| Crystal | Space group | Case | Theory | Remark | Energy of substitution [eV] |
|---|---|---|---|---|---|
| CuPt2Mo4Nb | P-4m2 | Ag_{Cu} defect, 1 in 4 | DFT (PBEsol) | - | 0.75 |
| Fe3CoAl4 | P4/mmm | In substituting for Al (next to 4 Co and 4 Fe), 1 in 16 | DFT (PBEsol) | - | 1.91 |
| AgSbTe2 | I41/amd | Ge_{Sb} defect, 1 in 8 | DFT-LDA | - | 0.14 |
| Al2Ag2Co | R3m | Cu_{Co} defect, 1 in 7 | DFT (PBEsol) | - | -0.38 |
| AuIr2Sc4 | R-3m | Zn_{Au} defect, 1 in 4 | PET-MAD-S 1.6 (machine-learned potential) | - | 0.57 |
| CuCaBN | P4/nmm | Cd_{Ca} defect, 1 in 8 | hybrid DFT (HSE06) | - | 3.67 |
| Ba3LaTe4 | Cmmm | Ca substituting for Ba (site 1 of 2), 1 in 12 | r2SCAN+D3(BJ)-ATM+SOC | doubtful: it includes the strain energy of another functional's geometry | 0.97 |
| GeTiTe3 | - | P substituting for Te in a sheet, 1 in 24 | DFT (r2SCAN) | doubtful: the cells may be in different spin or electronic states, so their differences needn't come from the stated change | 0.64 |
| Sr2TiTaO6 | Fm-3m | La substituting for Sr, 1 in 8 | DFT-LDA | doubtful: it includes the strain energy of another functional's geometry | 0.07 |
| PdTa | P4/nmm | Mo_{Ta} defect, 1 in 16 | DFT (PBEsol) | - | 1.05 |
| Sn2Si2Ge3 | Cm | Sb_{Si} defect (site 2 of 4), 1 in 12 | DFT (PBEsol) | doubtful | 0.47 |
| RbLaTl2Br6 | R3 | Cs substituting for Rb, 1 in 4 | PET-OMat-S (machine-learned potential) | - | -0.09 |